Calculated properties

Br2 K2 O1 Rb2 [I4/mmm, No. 139], neutral V(O) defect, 35-atom supercell, elemental reference states
functional: PBEsol
formation enthalpy: 4.3 eV

PtPd12Sn3 [P4/mmm], neutral Pd vacancy (site 3 of 5), 32-atom cell, from the pure elements
functional: HSE06
remark: doubtful: it includes the strain energy of another functional's geometry
formation enthalpy: 1.2 eV

Al4 O7 Zn1 [C2/c, No. 15], neutral V(O) defect (site 1 of 4), 48-atom supercell, elemental reference states
functional: MACE-MPA-0 (machine-learned potential)
formation enthalpy: 6.9 eV

Ca1 Mg6 O8 Zn1 [P4/mmm, No. 123], neutral V(O) defect (next to 2 Ca, 2 Mg and 2 Zn), 32-atom supercell, elemental reference states
functional: HSE06
remark: doubtful: it includes the strain energy of another functional's geometry
formation enthalpy: 5.5 eV

K2NiF4-type K2ZnF4, neutral V(Zn) defect, 35-atom supercell, elemental reference states
functional: SevenNet-l3i5 (machine-learned potential)
formation enthalpy: 7.1 eV

Al2 C2 N1 Ti5 [R-3m, No. 166], neutral O(i) defect, 40-atom supercell, elemental reference states
functional: HSE06
remark: doubtful: it includes the strain energy of another functional's geometry
formation enthalpy: -3.6 eV

Sn3O4 [Pbam], neutral Sn vacancy (6-fold site), 42-atom cell, Sn-rich
functional: PET-OMAD-S (machine-learned potential)
remark: doubtful: it relaxed to a cell whose proportions differ from the given one's by over 8%
formation enthalpy: 4.5 eV

Ba2 Pd4 Sn3 Sr1 [P-4m2, No. 115], neutral V(Sn) defect (5-fold site), 30-atom supercell, elemental reference states
functional: r2SCAN
formation enthalpy: 2.4 eV

C5 Ta2 Ti2 W1 [R3m, No. 160], neutral V(C) defect (next to 3 Ta and 3 W), 40-atom supercell, elemental reference states
functional: OFR2
remark: doubtful: it includes the strain energy of another functional's geometry
formation enthalpy: -0.2 eV

Ag3 Al5 [P2/m, No. 10], neutral Ag(Al) defect (next to 3 Ag and 9 Al), supercell size: 32 atoms, chemical potential limit: Ag-rich
functional: MS-PBEl
remark: doubtful: it includes the strain energy of another functional's geometry
formation enthalpy: -0.2 eV

As1 Bi1 Te4 Tl2 [P2/m, No. 10], neutral V(Tl) defect (site 2 of 2), 32-atom supercell, elemental reference states
functional: r2SCAN
remark: doubtful: the cell's symmetry or starting geometry may have kept it from a lower structure
formation enthalpy: 1.0 eV

Al4 Au3 La2 Pt1 [P-4m2, No. 115], neutral Au(La) defect, 30-atom supercell, elemental reference states
functional: HSE06
remark: doubtful: it includes the strain energy of another functional's geometry
formation enthalpy: 3.5 eV

C4 Si1 Ta4 Ti3 [P3m1, No. 156], neutral V(Ti) defect (site 2 of 3), 48-atom supercell, elemental reference states
functional: PET-MAD-S 1.6 (machine-learned potential)
formation enthalpy: 4.7 eV

ScAgZrSe4 [Imma], neutral Zr vacancy, 28-atom cell, from the pure elements
functional: r²SCAN+D3(BJ)-ATM
formation enthalpy: 7.7 eV

As1 Pt5 Tl1 [P4/mmm, No. 123], neutral V(Pt) defect (12-fold site), 28-atom supercell, elemental reference states
functional: vdW-DF-C09
remark: doubtful: it includes the strain energy of another functional's geometry
formation enthalpy: 0.6 eV

Al1 Lu2 Nb1 O7 [Cm, No. 8], neutral V(O) defect (site 3 of 5), 33-atom supercell, elemental reference states
functional: HSE06
formation enthalpy: 6.2 eV

B3 Ba4 N6 Na1 [Im-3m, No. 229], neutral Ba(i) defect, 28-atom supercell, elemental reference states
functional: r2SCAN
formation enthalpy: 5.5 eV

Ba3 O9 Sc1 Ti2 [P-3m1, No. 164], neutral V(Ba) defect (site 1 of 2), 30-atom supercell, elemental reference states
functional: r2SCAN
remark: doubtful
formation enthalpy: 9.6 eV

Pt9 Sc2 Ti1 [P4/mmm, No. 123], neutral V(Pt) defect (site 3 of 4), 24-atom supercell, elemental reference states
functional: LDA
remark: doubtful: it includes the strain energy of another functional's geometry
formation enthalpy: 2.9 eV

Ca4 Ga1 Sb1 [P4/mmm, No. 123], neutral Ga(Sb) defect, 24-atom supercell, elemental reference states
functional: PBEsol
formation enthalpy: 2.2 eV

Fe1 Mg2 O4 [I41/amd, No. 141], neutral V(O) defect, 28-atom supercell, elemental reference states
functional: r2SCAN
formation enthalpy: 1.4 eV

Ag2 Co5 Ni1 [Cm, No. 8], neutral V(Co) defect (site 2 of 5), 24-atom supercell, elemental reference states
functional: HSE06
remark: doubtful: it includes the strain energy of another functional's geometry
formation enthalpy: 0.6 eV

La2Pd4Al3Si [P-4m2], neutral Al-on-La antisite, 30-atom cell, from the pure elements
functional: GAM
remark: doubtful: it includes the strain energy of another functional's geometry
formation enthalpy: 3.7 eV

Ga1 Ge1 Pt2 Sr1 [P4/nmm, No. 129], neutral Ga(i) defect, 30-atom supercell, elemental reference states
functional: PET-OMat-S (machine-learned potential)
formation enthalpy: 1.4 eV

Co2 Ni3 Pd3 [Cm, No. 8], neutral V(Pd) defect (next to 2 Co, 6 Ni and 4 Pd), 24-atom supercell, elemental reference states
functional: PET-OMat-S (machine-learned potential)
formation enthalpy: 1.5 eV

TiVInC [P63mc], neutral Ti interstitial, 32-atom cell, from the pure elements
functional: r²SCAN+D3(BJ)-ATM
formation enthalpy: 5.6 eV

TaWIr6 [P-6m2], neutral Ir vacancy (site 1 of 2), 24-atom cell, from the pure elements
functional: r²SCAN+SOC
remark: doubtful: it includes the strain energy of another functional's geometry
formation enthalpy: 2.8 eV

S2 Se2 Sn1 Zr1 [P-4, No. 81], neutral V(Sn) defect (next to 4 S), 24-atom supercell, elemental reference states
functional: LDA
remark: doubtful: it includes the strain energy of another functional's geometry
formation enthalpy: 2.6 eV

Al6 Ge2 Pd1 [P31m, No. 157], neutral H(i) defect, 27-atom supercell, elemental reference states
functional: r2SCAN
formation enthalpy: 0.4 eV

Mg6In2N [P4/mmm], neutral N vacancy, 36-atom cell, from the pure elements
functional: SCAN+rVV10
remark: doubtful: it includes the strain energy of another functional's geometry
formation enthalpy: 2.1 eV

Cu13 Pd3 [Amm2, No. 38], neutral Pd(Cu) defect (site 6 of 7), supercell size: 32 atoms, chemical potential limit: Pd-rich
functional: LDA
remark: doubtful: it includes the strain energy of another functional's geometry
formation enthalpy: -0.3 eV

Ge2Si [I41/amd], neutral Ge vacancy, 30-atom cell, Ge-rich
functional: PET-OMAD-S (machine-learned potential)
formation enthalpy: 2.7 eV